Computed values

InGaZnO4 (amorphous, quench rate = 270 K/ps), O atom (bonded to 3 In and 1 Ga; 2.98 Å from the defect) at an O vacancy holding two H (charge 0; as two H on metals; the missing O was bonded to 2 In, 1 Ga and 1 Zn; nearest metals Ga at 1.8 Å, In at 2.2 Å, In at 2.3 Å, Zn at 2.3 Å and In at 3.6 Å) | HSE06 on r²SCAN geometries (remark: such values missed their lab check; a learned potential made the glass) | quadrupole coupling C_Q of ¹⁷O: -1.93 MHz